Computed values

crystal  system  functional  remark  Si 2p core-level binding-energy shift ΔE$_{B}$ from the average peak position inside the pristine silicon [eV]  ΔE$_{init}$(Si 2p) relative to the mean binding energy inside the defect-free Si [eV]  Si 2p BE shift due to core-hole screening, relative to the mean line inside the Si in the absence of the defect [eV]
Si(001) with an overlayer of SiO$_{2}$  Si atom (bonded to 3 Si at 2.34 to 2.39 Å and 1 P at 2.35 Å; bonded to the added P; 2.4 Å into the Si from the interface) at P on Si's site with added H (charge +2; 2.7 Å into the Si from the interface) in a stack  PBEsol ΔSCF on HSE06 geometries  atoms' shifts narrowly missed their lab check; one small model of the interface; the frozen core made Si's shifts 12% too large in test molecules  1.02  1.08  -0.06